## tetragonal TlBO<sub>2</sub> [P4<sub>1</sub>, No. 76]
DFT-HSE06 results
calculated energy gap: 3.79 eV

## cubic Hg<sub>3</sub>CaSe<sub>4</sub> [P-43m, No. 215]
r²SCAN+rVV10 results
net spin moment: 0.00 μB/atom

## Rh2O3 [R-3c]
DFT-r2SCAN results
crystal density: 7.97 g/cm3
energy relative to competing phases: 7 meV/atom
E<sub>coh</sub>: 4.77 eV per atom
expt.: density = 8.2 g/cm³ (rhombohedral)

## triclinic Cr<sub>8</sub>Y<sub>7</sub>LaTe<sub>8</sub>O<sub>48</sub> [P-1, No. 2]
r²SCAN+U results
net spin moment: 0.00 μB/atom

## Ga10Ge2O19 [P1]
DFT-r2SCAN results
formation energy per atom: -1.98 eV per atom

## triclinic GaSc<sub>7</sub>La<sub>8</sub>O<sub>24</sub>(1-10) [P-1, No. 2]
DFT-r2SCAN results
surface energy: 1.26 J m⁻²

## orthorhombic Ga<sub>6</sub>Zr<sub>5</sub>Sc<sub>5</sub> [Amm2, No. 38]
DFT-r2SCAN results
net spin moment: 0.00 μB/atom

## orthorhombic Ni<sub>11</sub>Zn<sub>2</sub>O<sub>13</sub> [Immm, No. 71], neutral vacant O site, O-rich
r²SCAN+U results
ΔE<sub>f</sub>: 4.64 eV

## orthorhombic Bi<sub>2</sub>Ca<sub>3</sub>O [Pbam, No. 55]
DFT-r2SCAN results
bulk elastic modulus: 39 GPa

## hexagonal InY<sub>2</sub> [P6<sub>3</sub>/mmc, No. 194]
DFT-r2SCAN results
shear modulus of elasticity: 30 GPa
elastic modulus (E): 77 GPa

## tetragonal Al<sub>8</sub>Fe<sub>4</sub>Y [I4/mmm, No. 139]
DFT-r2SCAN results
net spin moment: 0.54 μB/atom

## orthorhombic RuSn<sub>3</sub>Cd<sub>4</sub>Cu<sub>8</sub>Te<sub>8</sub>Se<sub>8</sub> [Imm2, No. 44]
r²SCAN+rVV10 results
crystal density: 6.07 g/cm3
energy relative to competing phases: 93 meV/atom
E<sub>coh</sub>: 3.31 eV per atom

## monoclinic IrLaO<sub>4</sub> [P2<sub>1</sub>/c, No. 14]
DFT-r2SCAN results
crystal density: 7.91 g/cm3
energy relative to competing phases: 140 meV/atom
E<sub>coh</sub>: 5.69 eV per atom

## monoclinic Ga<sub>6</sub>Sr<sub>5</sub>O<sub>14</sub> [P2<sub>1</sub>/c, No. 14], F in an interstitial position
the study of a defect (r²SCAN, against HSE06's band edges) results
defect formation energy at mid-gap under the most favorable growth conditions: 1.78 eV
midgap interstitial formation energy E<sub>form</sub> relative to the elemental phase: -2.40 eV

## tetragonal Cd<sub>5</sub>OS<sub>4</sub> [I-4m2, No. 119], Na substitutional on Cd
the study of a defect (r²SCAN, along one configuration coordinate) results
full width at half height of the defect luminescence band at 300 K: 0.39 eV
total Huang-Rhys (HR) factor of the defect centre: 20.1

## tetragonal V<sub>2</sub>ZrCaO<sub>8</sub> [I-4m2, No. 119]
r²SCAN+rVV10 results
formation energy per atom: -3.10 eV per atom